Simulation summary

PBE+D4 run on monoclinic BiSb3Se2Te4 in Cm, no. 8, atomically thin sheet, thickness 1 layer (remark: doubtful: it includes the strain energy of another functional's geometry) finished: ΔEf = -0.14 eV per atom
PBE run on rhombohedral beryllium cobalt gallium germanide Be2Co4GaGe in R-3m, no. 166, (11-20)-oriented surface, 5.8 Å thin film finished: calculated energy band gap = 0.00 eV
PBEsol run on CrB-type NbB in Cmcm, no. 63, (001)-oriented surface, 4.7 Å thin film finished: ⟨dNN⟩ = 2.056 Å, slab thickness between the outermost nuclei = 3.023 Å, min. internuclear distance = 1.780 Å
PBEsol run on rutile MgF2 in P42/mnm, (110) surface, 9.8 Å film finished: E_vac − E_CBM = 2.90 eV
PBE run on GaAl4As5 in Imm2 finished: volume = 23.6 Å³/atom
PBEsol run on orthorhombic manganese cobalt fluoride MnCoF4 in Cmmm, no. 65, (100)-oriented surface, 10.1 Å thin film (remark: not the ground state) finished: max. atomic spin moment ms = 4.154 μB
r²SCAN+rVV10 run on monoclinic lead tin oxide PbSn2O3 in P21/m, no. 11, atomically thin sheet, 2 monolayers finished: calculated energy band gap = 1.65 eV
PBE+D3(BJ) run on TeSe5 in C2, Sb substituting for Se (site 3 of 3), 20% Sb finished: unit cell dimension a = 6.775 Å, b lattice parameter = 3.909 Å, c = 11.42 Å, ⟨d⟩ from the doped site to its 2 NNs = 2.812 Å, ΔV/V (per-atom volumes) = -1.274 %
HSE06 run on trigonal thallium titanium fluoride Tl2TiF6 in P-3m1, no. 164 finished: calculated energy band gap = 4.86 eV
PBEsol run on orthorhombic SiGe in Iba2, no. 45, As_Si defect, 12.5% As doping finished: unit cell dimension a = 6.799 Å, b lattice parameter = 6.803 Å, c = 6.808 Å, ⟨d⟩ from the doped site to its 4 NNs = 2.496 Å, ΔV/V (per-atom volumes) = 1.488 %
PET-OMat-S+D3(BJ) (machine-learned potential) run on rhombohedral indium aluminum selenide InAlSe3 in R3c, no. 161 finished: ΔEf = -0.62 eV per atom
PBE0@PBE run on rhombohedral Al2PAs in R3m, no. 160 finished: calculated smallest valence-to-conduction band gap at the same k-point = 3.649 eV
r2SCAN run on NiAs-type CrTe, (11-20)-oriented surface, 4.0 Å thin film finished: work function = 4.33 eV
LDA run on rhombohedral Pb4SSeTe2 in R3m, no. 160, As_S defect, substitution level 1/4 finished: calculated E_LUMO − E_HOMO = 0.000 eV
PBE run on orthorhombic Ga5PAs2Sb2 in Imm2, no. 44 (remark: without LO-TO splitting) finished: highest optical phonon frequency at Γ = 324 cm-1
LDA run on trigonal Sn3CGe2 in P3m1, no. 156, Va_Sn⁰ defect (next to 1 C), 24-atom cell, μi = μi(pure element) (remark: doubtful: it includes the strain energy of another functional's geometry) finished: energy of formation = 2.09 eV